First-principles data

formula; space group; case; theory; remark; energy of formation [eV]
monoclinic In1 N3 Sc2; C2/m; Sc(In)⁰ center, 24-site supercell, all Δμ = 0 relative to the elemental phases; PET-OMat-S (machine-learned potential); -; -4.61
rock-salt InN; Fm-3m; neutral N vacancy, 32-atom cell, N-rich; GGA-PBEsol; -; 1.39
orthorhombic C1 Hf3 N3 Zr1; Pmm2; B(i)⁰ center, 32-site supercell, all Δμ = 0 relative to the elemental phases; MACE-MPA-0 (machine-learned potential); -; 3.75
rhombohedral Al1 As4 Ga1 In2; R3m; v(Al)⁰ center, 32-site supercell, all Δμ = 0 relative to the elemental phases; PET-OMat-S (machine-learned potential); -; 3.27
Na4SiO4; P-1; neutral Na vacancy (site 1 of 4), 36-atom cell, from the pure elements; MACE-MPA-0 (machine-learned potential); -; 2.63
trigonal Mo2 S3 Se1; P3m1; S(Se)⁰ center, 24-site supercell, all Δμ = 0 relative to the elemental phases; PET-OMat-S+D3(BJ) (machine-learned potential); -; -0.54
Ga3Ge2; R-3m; neutral Ge-on-Ga antisite (next to 9 Ga and 3 Ge), 35-atom cell, Ga-rich; r²SCAN; doubtful: it includes the strain energy of another functional's geometry; -0.43
orthorhombic TlPbI3 (thallium lead iodide); Cmcm; v(I)⁰ center (site 2 of 2), 30-site supercell, all Δμ = 0 relative to the elemental phases; LAK; doubtful: it includes the strain energy of another functional's geometry; 2.48
rhombohedral In1 O3 Sc1; R32; v(In)⁰ center, 40-site supercell, all Δμ = 0 relative to the elemental phases; PET-OMat-S (machine-learned potential); -; 7.74
GaB3P4; P-43m; neutral Ga vacancy, 32-atom cell, from the pure elements; r²SCAN; doubtful: it includes the strain energy of another functional's geometry; 3.00
GeSi5; Cm; neutral Si vacancy (site 4 of 10), 36-atom cell, Ge-rich; r²SCAN; -; 3.84
orthorhombic Ir1 O4 Ti1; Cmmm; v(Ti)⁰ center, 24-site supercell, all Δμ = 0 relative to the elemental phases; GGA-PBEsol; doubtful; 9.61